{"compound": "ordered Cd0.5Hg0.5Te", "space_group": "P3m1", "system": "Li on the Hg site (site 2 of 2), 1-in-8 replacement", "method": "WC", "remark": "doubtful: it includes the strain energy of another functional's geometry", "ΔE_sub [eV]": -0.91}
{"compound": "Ni3NbCa2As4", "space_group": "C222", "system": "Pb on the As site (site 3 of 3), 1-in-12 replacement", "method": "r²SCAN+SOC", "remark": "doubtful: it includes the strain energy of another functional's geometry", "ΔE_sub [eV]": 1.92}
{"compound": "black P", "space_group": "Cmce", "system": "C substituting for P, 1 in 24", "method": "N12", "remark": "doubtful: it includes the strain energy of another functional's geometry", "ΔE_sub [eV]": 1.81}
{"compound": "AlInAsSb", "space_group": "P3m1", "system": "Mg on the In site (next to 1 As and 3 Sb), 1-in-8 replacement", "method": "DFT (PBEsol)", "ΔE_sub [eV]": -0.29}
{"compound": "ordered Hf0.5Zr0.5Cr2", "space_group": "F-43m", "system": "Sc on the Hf site, 1-in-4 replacement", "method": "DFT (r2SCAN)", "ΔE_sub [eV]": 0.74}
{"compound": "SnTi3", "space_group": "Pm-3m", "system": "Be on the Sn site, 1-in-8 replacement", "method": "r²SCAN+SOC", "ΔE_sub [eV]": 1.45}
{"compound": "MnMg2O3", "space_group": "Immm", "system": "Al on the Mn site, 1-in-6 replacement", "method": "DFT (PBEsol)", "remark": "doubtful: it relaxed to a cell whose proportions differ from the given one's by over 8%", "ΔE_sub [eV]": -1.37}
{"compound": "NbO (niobium monoxide)", "space_group": "Pm-3m", "system": "Pb on the Nb site, 1-in-12 replacement", "method": "hybrid DFT (HSE06)", "ΔE_sub [eV]": 4.52}
{"compound": "Al5N3O3", "space_group": "Pmm2", "system": "P on the O site (2-fold site), 1-in-12 replacement", "method": "DFT-LDA", "remark": "doubtful: it includes the strain energy of another functional's geometry", "ΔE_sub [eV]": 6.32}
{"compound": "In2TiF6", "space_group": "C2/m", "system": "Cl substituting for F (site 1 of 2), 1 in 18", "method": "SevenNet-0 (machine-learned potential)", "ΔE_sub [eV]": 2.05}
{"compound": "Al5BN3As3", "space_group": "P3m1", "system": "Se on the As site (site 3 of 3), 1-in-12 replacement", "method": "mBEEF", "remark": "doubtful: it includes the strain energy of another functional's geometry", "ΔE_sub [eV]": -0.13}
{"compound": "Rh3MgB", "space_group": "C2", "system": "Cd on the Mg site, 1-in-6 replacement", "method": "PET-OMAD-S (machine-learned potential)", "ΔE_sub [eV]": 0.90}
{"compound": "Na2TaBiO6", "space_group": "R3", "system": "Hg substituting for Na (site 2 of 2), 1 in 8", "method": "rSCAN", "remark": "doubtful: it includes the strain energy of another functional's geometry", "ΔE_sub [eV]": 3.13}
{"compound": "Al2Ru", "space_group": "I4/mmm", "system": "Be on the Al site, 1-in-18 replacement", "method": "hybrid DFT (HSE06)", "remark": "doubtful: it includes the strain energy of another functional's geometry", "ΔE_sub [eV]": 0.99}
{"compound": "Al2Ta3C", "space_group": "P4_132", "system": "N on the C site, 1-in-4 replacement", "method": "DFT-LDA", "remark": "doubtful", "ΔE_sub [eV]": -2.21}
{"compound": "CuAlS2 (copper aluminum disulfide)", "space_group": "P-4m2", "system": "O on the S site, 1-in-32 replacement", "method": "DFT (PBEsol)", "ΔE_sub [eV]": -1.61}
{"compound": "alpha-PbO2", "space_group": "Pbcn", "system": "Bi substituting for Pb, 1 in 8", "method": "DFT-LDA", "remark": "doubtful: it includes the strain energy of another functional's geometry", "ΔE_sub [eV]": 0.27}
{"compound": "Rh6SnSb", "space_group": "Fm-3m", "system": "As substituting for Sn, 1 in 4", "method": "DFT (r2SCAN)", "ΔE_sub [eV]": 0.25}
{"compound": "Sn4TaSe10", "space_group": "P-3m1", "system": "As on the Se site (site 2 of 5), 1-in-30 replacement", "method": "optB88-vdW", "remark": "doubtful: it includes the strain energy of another functional's geometry", "ΔE_sub [eV]": 1.42}
{"compound": "trirutile-type Bi2MgO6", "system": "Sb on the Bi site, 1-in-8 replacement", "method": "WC", "ΔE_sub [eV]": -1.96}
{"compound": "Al2Sr3As4", "space_group": "C2/c", "system": "Ga on the Al site, 1-in-8 replacement", "method": "DFT (PBEsol)", "ΔE_sub [eV]": 0.42}
{"compound": "stannite HgCu2GeS4", "space_group": "I-42m", "system": "Si on the Cu site, 1-in-8 replacement", "method": "hybrid DFT (HSE06)", "remark": "doubtful", "ΔE_sub [eV]": 3.46}
{"compound": "Nb3Te4", "space_group": "P6_3/m", "system": "Zr on the Nb site, 1-in-12 replacement", "method": "DFT (PBEsol)", "ΔE_sub [eV]": -0.99}
{"compound": "Cs2TeO2F4", "space_group": "C2/m", "system": "N on the O site, 1-in-8 replacement", "method": "r²SCAN+D3(BJ)-ATM", "ΔE_sub [eV]": 4.83}